First-principles data

Task: estimate the r²SCAN+rVV10 result for YZr4O9 (space group P1) (remark: the magnetic order is undecided).
Answer: largest atomic moment 0.16 μB, magnetisation 0.07 T and lead of parallel spins over the best other order 0.0 meV per magnetic atom